Computed values

IrRh2Si2 (#12) by r2SCAN+SOC (remark: doubtful: it includes the strain energy of another functional's geometry) → energy of mixing ΔE_mix (reference states: Ir3Si2 and Rh3Si2, both in space group P-3m1) 8.459 meV/atom